First-principles data

| crystal | symmetry | system | theory | remark | result |
|---|---|---|---|---|---|
| monoclinic HfO2 | P21/c | Si on Hf's site next to Ti on Hf's site, charge +1, spin 1/2, about C1 symmetry, nucleus: Hf with 7 O at 2.05 to 2.23 Å, 3.71 Å from the atom with the most spin | PBEsol on HSE06 geometries | a lower, rearranged state exists; the isotropic part lacks core polarization | isotropic hyperfine coupling constant of ¹⁷⁷Hf -7.61 MHz; dipolar ¹⁷⁷Hf hyperfine coupling constant T (A∥ = a_iso + 2T) 0.34 MHz |
| alpha-quartz SiO2 | P3221 | Al on Si's site next to interstitial K, charge 0, atom: Al with 4 O at 1.70 to 1.77 Å, part of the defect | HSE06 ΔSCF on r2SCAN geometries | such values missed their lab check, which had only other elements | Al 2p binding energy minus that of aluminum substituting for silicon in charge state -1 1.27 eV |